| Compound | Space group | System | measured | Theory | Result |
|---|---|---|---|---|---|
| PI3 | R-3, No. 148 | - | - | HSE06 | theoretical least direct gap 2.91 eV |
| VMnGe | F-43m | - | - | r²SCAN | largest atomic moment 3.12 μB; magnetisation 0.32 T; size of the spin polarisation at Fermi level 1 % |
| beta-TeO3 | - | - | - | r²SCAN | static permittivity behind the polarons 12.7 |
| Ru2SrO6 | P-31m, No. 162 | - | - | r²SCAN | density 5.17 g/cm³; energy above competing phases -48 meV/atom; cohesive energy 5.16 eV/atom |
| NbKN2 | R-3m, No. 166 | - | - | r2SCAN+rVV10 | volume 14 Å³ per atom |
| SnCuSc | P63mc, No. 186 | - | - | r2SCAN+rVV10 | theoretical band gap 0.0 eV |
| Sc2MgS4 | P2/m, No. 10 | - | - | r2SCAN+rVV10 | change of the mean refractive index with pressure 12.89 10⁻³ per GPa; largest stress-optic coefficient 6.49 per TPa; largest acousto-optic figure of merit for longitudinal sound 9.58 10⁻¹⁵ s³/kg; largest Brillouin figure n⁷p²/ρv 898 10⁻⁹ m² s/kg |
| PdRu2Zr3 | Cmmm, No. 65 | - | - | PBE | formation energy -0.6 eV per atom |
| HgCd | P6/mmm | - | - | r2SCAN+rVV10 | magnetic moment 0.0 μB per atom |
| ordered CdI0.5Br0.5 | P3m1, No. 156 | - | - | HSE06 with spin-orbit coupling | band gap with spin-orbit coupling in HSE06 2.49 eV; spin splitting at the valence edge in HSE06 46 meV; spin splitting at the conduction edge in HSE06 3 meV; Rashba coefficient of the conduction edge in HSE06 0.21 eV Å; share of the conduction edge's spins on one axis in HSE06 50 %; overall share of the conduction edge's spins on one axis in HSE06 50 % |
| cinnabar (HgS) | - | - | band gap 2.03 eV (α (cinnabar), 298 K, direct) | HSE06+D3 | theoretical band gap 2.1 eV |
| Nowotny–Juza ZnLiN | - | - | density 4.61 g/cm³ (antifluorite type) | r²SCAN | density 4.96 g/cm³; energy above competing phases -94 meV/atom |
| In2CuP5 | I-4, No. 82 | - | - | HSE06 | theoretical band gap 1.1 eV |
| AgSbP2Se6 | P21, No. 4 | - | - | r2SCAN, of the electrons alone, at long wavelengths | refractive index 2.967; birefringence 0.150 |
| HfWSi | Pnma | - | - | r²SCAN | width of the hyperbolic range of photon energy 0.00 eV; chroma C* 0.00; lightness L* 76; redness a* 0.00; yellowness b* 0.00; least plasma energy over polarisations 2.82 eV |
| OsVTa | P-3m1, No. 164 | - | - | r²SCAN | theoretical band gap 0.0 eV |
| AlPd5I2 | I4/mmm, No. 139 | - | - | r2SCAN+rVV10 | formation energy -0.4 eV per atom |
| TaB | Pnma, No. 62 | - | TaB (Cmcm): density 14.204 g/cm³ (X-ray density) | PBEsol | density 14.32 g/cm³; states at Fermi level 0.19 per eV per atom |
| In2CuSe3Br | P1, No. 1 | - | - | r2SCAN+rVV10 | volume 27 Å³ per atom |
| Zn3Cd14La2 | R-3m, No. 166 | - | - | r²SCAN | magnetic moment 0.0 μB per atom |
| Bi2HgSe2Cl4 | C2/m | - | - | r²SCAN | density 6.18 g/cm³; cohesive energy 2.54 eV/atom |
| PtRbCs | P63/mmc, No. 194 | - | - | r2SCAN+rVV10 | volume 34 Å³ per atom |
| Al2ZnLi2O5 | P21, No. 4 | - | - | r²SCAN | volume 10 Å³ per atom |
| ZrCrB4 | Cmmm | wavelength: 633, thickness: 10 | - | r²SCAN | chroma C* 4; share of sunlight that a flat surface absorbs 44 %; transmittance of daylight through a film 10 nm thick 25 %; width of the hyperbolic range of photon energy 0.00 eV; contrast of the reflectance between polarisations at 633 nm 13 points |